a single W adatom on Pt(111) under 3% of biaxial compression by transition-state theory on RPBE (remark: not checked against measurements; the prefactor is assumed, and may be tenfold off; only a scale, as the barrier is under 3 kT) -> site-to-site jump frequency per path along the easiest direction at 400 °C 9.2e+11 s⁻¹
individual Re atom on the (100) surface of Ir by transition-state theory on RPBE with r²SCAN+rVV10's prefactor (remark: the same calculation in r2SCAN+rVV10 missed its lab check on barriers) -> site-to-site jump frequency per path along the easiest direction at 25 °C 1.8e-13 s⁻¹, site-to-site jump frequency per path along the easiest direction at 100 °C 2e-08 s⁻¹, site-to-site jump frequency per path along the easiest direction at 250 °C 0.012 s⁻¹, site-to-site jump frequency per path along the easiest direction at 400 °C 19 s⁻¹
individual O atom on the (100) surface of Ag by transition-state theory on PBEsol with r²SCAN+rVV10's prefactor (remark: the same calculation in r2SCAN+rVV10 missed its lab check on barriers) -> site-to-site jump frequency per path along the easiest direction at 25 °C 0.95 s⁻¹, site-to-site jump frequency per path along the easiest direction at 100 °C 330 s⁻¹, site-to-site jump frequency per path along the easiest direction at 250 °C 260000 s⁻¹, site-to-site jump frequency per path along the easiest direction at 400 °C 1.1e+07 s⁻¹